At the PBEsol+DMFT level, AgCu2InS4 (I-42m) shows a maximum long-time d-shell magnetic moment in the paramagnetic phase of 0.032 μB, an instantaneous d-shell moment (maximum over sites) of 0.460 μB and a ratio of the quasiparticle effective mass to the band mass of 1.014.
At the PBEsol+DMFT level, NiMoO3 (R-3) (+2% biaxial (0001) strain at constant perpendicular cell length) shows a maximum long-time d-shell magnetic moment in the paramagnetic phase of 1.788 μB and an instantaneous d-shell moment (maximum over sites) of 1.869 μB.
At the PBEsol+DMFT level, TiWCr2 (Fm-3m) shows a maximum long-time d-shell magnetic moment in the paramagnetic phase of 0.314 μB, an instantaneous d-shell moment (maximum over sites) of 1.958 μB and a ratio of the quasiparticle effective mass to the band mass of 1.277.
At the PBEsol+DMFT level, manganese aluminium boride MAB phase (ε_biax = +2% in the (001) plane) shows a maximum long-time d-shell magnetic moment in the paramagnetic phase of 0.525 μB, an instantaneous d-shell moment (maximum over sites) of 1.897 μB and a ratio of the quasiparticle effective mass to the band mass of 1.677.
According to PBEsol+DMFT, VMoCu2Al2 (P4mm) has a maximum long-time d-shell magnetic moment in the paramagnetic phase of 0.204 μB, an instantaneous d-shell moment (maximum over sites) of 1.836 μB and a ratio of the quasiparticle effective mass to the band mass of 1.155.
At the PBEsol+DMFT level, TaAlRu4 (F-43m) shows a maximum long-time d-shell magnetic moment in the paramagnetic phase of 0.158 μB, an instantaneous d-shell moment (maximum over sites) of 1.556 μB and a ratio of the quasiparticle effective mass to the band mass of 1.198.
At the PBEsol+DMFT level, Ca2NbO4 (I4/mmm) shows a maximum long-time d-shell magnetic moment in the paramagnetic phase of 0.333 μB, an instantaneous d-shell moment (maximum over sites) of 1.489 μB and a ratio of the quasiparticle effective mass to the band mass of 1.358.
At the PBEsol+DMFT level, Mn2N (P63/mmc) (at 4 GPa) shows a maximum long-time d-shell magnetic moment in the paramagnetic phase of 0.365 μB, an instantaneous d-shell moment (maximum over sites) of 2.019 μB and a ratio of the quasiparticle effective mass to the band mass of 1.494.
According to PBEsol+DMFT, AlRh (I41/amd) (on the lattice of AlCu) has a maximum long-time d-shell magnetic moment in the paramagnetic phase of 0.077 μB, an instantaneous d-shell moment (maximum over sites) of 1.147 μB and a ratio of the quasiparticle effective mass to the band mass of 1.117.
At the PBEsol+DMFT level, Nb2Ge3 (I4/mmm) shows a maximum long-time d-shell magnetic moment in the paramagnetic phase of 0.096 μB, an instantaneous d-shell moment (maximum over sites) of 1.730 μB and a ratio of the quasiparticle effective mass to the band mass of 1.087.
According to PBEsol+DMFT, Nd2Ni2GeSi (P-6m2) has a maximum long-time d-shell magnetic moment in the paramagnetic phase of 0.111 μB, an instantaneous d-shell moment (maximum over sites) of 1.019 μB and a ratio of the quasiparticle effective mass to the band mass of 1.196.
According to PBEsol+DMFT, Co2NiSn2 (R3m) has a maximum long-time d-shell magnetic moment in the paramagnetic phase of 0.389 μB, an instantaneous d-shell moment (maximum over sites) of 1.434 μB and a ratio of the quasiparticle effective mass to the band mass of 1.622.